Simulation summary

- gas-phase dissociative electron attachment e⁻ + AlMe3(SMe2) → AlMe2(SMe2) + CH3⁻: B2GP-PLYP-D3(BJ)//ωB97X-D3(BJ) (remark: not checked against measurements) thermochemical reaction threshold ΔE(0 K) 3.59 eV
- gas-phase dissociative electron attachment e⁻ + SiF3(SMe) → SiF3 + SMe⁻: B2GP-PLYP-D3(BJ)//ωB97X-D3(BJ) (remark: not checked against measurements) thermochemical reaction threshold ΔE(0 K) 2.21 eV
- e + AsH2(SH) → H + AsH(SH)+ + 2e (dissociative ionization, gas phase): CCSD(T)//ωB97X-D3(BJ) (remark: not checked against measurements) thermochemical reaction threshold ΔE(0 K) 10.90 eV
- the gas-phase dissociative ionization e⁻ + HfPhCl3 → HfPhCl2⁺ (rearranged) + Cl + 2 e⁻: PBE0-D3(BJ)//ωB97X-D3(BJ) (remark: not checked against measurements) thermochemical reaction threshold ΔE(0 K) 11.94 eV
- dissociative ionization of gaseous As(NH2) to As + NH2⁺ + 2 e⁻ by electron impact: CCSD(T)//ωB97X-D3(BJ) (remark: not checked against measurements; a ground state's spin is unsure) thermochemical reaction threshold ΔE(0 K) 13.62 eV
- gas-phase dissociative electron attachment e⁻ + Zr(OiPr)2 → Zr(OiPr)⁻ + OiPr: B2GP-PLYP-D3(BJ)//ωB97X-D3(BJ) (remark: not checked against measurements; a ground state's spin is unsure; spin-contaminated) thermochemical reaction threshold ΔE(0 K) 4.85 eV
- the gas-phase dissociative ionization e⁻ + SeMe(SiH3) → SeMe + SiH3⁺ + 2 e⁻: ωB97M-V//ωB97X-D3(BJ) (remark: not checked against measurements) thermochemical reaction threshold ΔE(0 K) 11.08 eV
- the gas-phase dissociative electron attachment e⁻ + TiCl3(NMe2) → TiCl3 + NMe2⁻: r2SCAN-D4//ωB97X-D3(BJ) (remark: not checked against measurements) thermochemical reaction threshold ΔE(0 K) 2.78 eV
- the gas-phase dissociative ionization e⁻ + Al(allyl)3 → Al(allyl)2⁺ + allyl + 2 e⁻: B2GP-PLYP-D3(BJ)//ωB97X-D3(BJ) (remark: not checked against measurements) thermochemical reaction threshold ΔE(0 K) 8.56 eV
- the gas-phase dissociative ionization e⁻ + pyrimidine → C4H3N2⁺ (SMILES [c]1cncnc1) + H + 2 e⁻: CCSD(T)//ωB97X-D3(BJ) thermochemical reaction threshold ΔE(0 K) 13.69 eV
- process e⁻ + Ti(SiH3)Cl3 → TiCl3⁻ + SiH3 (DEA, gas phase): B2GP-PLYP-D3(BJ)//ωB97X-D3(BJ) (remark: not checked against measurements) thermochemical reaction threshold ΔE(0 K) -0.15 eV
- gas-phase dissociative ionization e⁻ + Nb(vinyl)F4 → Nb(vinyl)F3⁺ (rearranged) + F + 2 e⁻: PBE0-D3(BJ)//ωB97X-D3(BJ) (remark: not checked against measurements) thermochemical reaction threshold ΔE(0 K) 12.59 eV
- gas-phase dissociative electron attachment e⁻ + BMe3(NH3) → BMe2(NH3)⁻ (as loosely held pieces) + CH3: B2GP-PLYP-D3(BJ)//ωB97X-D3(BJ) (remark: not checked against measurements) thermochemical reaction threshold ΔE(0 K) 4.57 eV
- gas-phase ion-pair formation e⁻ + IrCp(C2H4)2 → IrCp(C2H4)⁻ + C2H4⁺ + e⁻: r2SCAN-D4//ωB97X-D3(BJ) (remark: not checked against measurements) thermochemical reaction threshold ΔE(0 K) 11.45 eV
- Cl-loss channel forming BCl2(PH3)⁻ in DEA to gaseous BCl3(PH3): PBE0-D3(BJ)//ωB97X-D3(BJ) (remark: not checked against measurements) thermochemical reaction threshold ΔE(0 K) 3.47 eV
- the gas-phase dissociative ionization e⁻ + GaMe(NH3) → Ga(NH3)⁺ + CH3 + 2 e⁻: r2SCAN-D4//ωB97X-D3(BJ) (remark: not checked against measurements) thermochemical reaction threshold ΔE(0 K) 7.54 eV
- the gas-phase dissociative electron attachment e⁻ + MoCp2Me2 → MoCpMe2⁻ + Cp: PBE0-D3(BJ)//ωB97X-D3(BJ) (remark: not checked against measurements; a ground state's spin is unsure) thermochemical reaction threshold ΔE(0 K) 2.86 eV
- the gas-phase dissociative electron attachment e⁻ + RuBr4 → RuBr3⁻ + Br: CCSD(T)//ωB97X-D3(BJ) (remark: not checked against measurements; a large triples correction) thermochemical reaction threshold ΔE(0 K) -1.82 eV
- e + NiHF → F + NiH+ + 2e (dissociative ionization, gas phase): B2GP-PLYP-D3(BJ)//ωB97X-D3(BJ) (remark: not checked against measurements) thermochemical reaction threshold ΔE(0 K) 12.89 eV
- gas-phase DEA reaction e⁻ + PtBr → Pt + Br⁻: PBE0-D3(BJ)//ωB97X-D3(BJ) (remark: not checked against measurements; a ground state's spin is unsure) thermochemical reaction threshold ΔE(0 K) -0.33 eV
- gas-phase ion-pair formation e⁻ + Mo(CO)5(PMe3) → Mo(CO)4(PMe3)⁻ + CO⁺ + e⁻: PBE0-D3(BJ)//ωB97X-D3(BJ) (remark: not checked against measurements) thermochemical reaction threshold ΔE(0 K) 14.37 eV
- e + SiCl(OH)2 → Cl + Si(OH)2+ + 2e (dissociative ionization, gas phase): CCSD(T)//ωB97X-D3(BJ) (remark: not checked against measurements) thermochemical reaction threshold ΔE(0 K) 11.80 eV
- the gas-phase ion-pair formation e⁻ + GeH3(CF3) → GeH2(CF3)⁺ + H⁻ + e⁻: B2GP-PLYP-D3(BJ)//ωB97X-D3(BJ) (remark: not checked against measurements) thermochemical reaction threshold ΔE(0 K) 11.42 eV
- gas-phase dissociative electron attachment e⁻ + TiPhCl3 → TiCl3⁻ + Ph: PBE0-D3(BJ)//ωB97X-D3(BJ) (remark: not checked against measurements) thermochemical reaction threshold ΔE(0 K) 0.54 eV
- the gas-phase dissociative ionization e⁻ + SnCl2(OH2) → SnCl(OH2)⁺ + Cl + 2 e⁻: r2SCAN-D4//ωB97X-D3(BJ) (remark: not checked against measurements) thermochemical reaction threshold ΔE(0 K) 10.57 eV
- gas-phase dissociative ionization e⁻ + BMe2(OCH2CF3) → BMe2⁺ + OCH2CF3 + 2 e⁻: PBE0-D3(BJ)//ωB97X-D3(BJ) (remark: not checked against measurements) thermochemical reaction threshold ΔE(0 K) 11.74 eV
- process e⁻ + AsH(OH) → AsH⁻ + OH (DEA, gas phase): CCSD(T)//ωB97X-D3(BJ) (remark: not checked against measurements) thermochemical reaction threshold ΔE(0 K) 2.21 eV
- EI fragmentation Ge(SiH3)3 + e⁻ → [SiH3]⁺ + Ge(SiH3)2 + 2e⁻ (gas phase): B2GP-PLYP-D3(BJ)//ωB97X-D3(BJ) (remark: not checked against measurements) thermochemical reaction threshold ΔE(0 K) 10.43 eV
- gas-phase dissociative electron attachment e⁻ + TaCl(OEt) → TaCl⁻ + OEt: B2GP-PLYP-D3(BJ)//ωB97X-D3(BJ) (remark: not checked against measurements; a ground state's spin is unsure; a structure keeps a stray imaginary mode) thermochemical reaction threshold ΔE(0 K) 4.44 eV
- gas-phase ion-pair formation e⁻ + MoCl4(NCMe) → MoCl3(NCMe)⁺ + Cl⁻ + e⁻, NCMe: acetonitrile: PBE0-D3(BJ)//ωB97X-D3(BJ) (remark: not checked against measurements) thermochemical reaction threshold ΔE(0 K) 6.78 eV
- dissociative ionization of gaseous Mg(OH) to Mg + OH⁺ + 2 e⁻ by electron impact: CCSD(T)//ωB97X-D3(BJ) (remark: not checked against measurements) thermochemical reaction threshold ΔE(0 K) 16.04 eV
- electron-induced heterolytic dissociation Ru(C2H4)(CO)4 → Ru(C2H4)(CO)3⁻ + CO⁺ in the gas phase: ωB97M-V//ωB97X-D3(BJ) (remark: not checked against measurements) thermochemical reaction threshold ΔE(0 K) 14.09 eV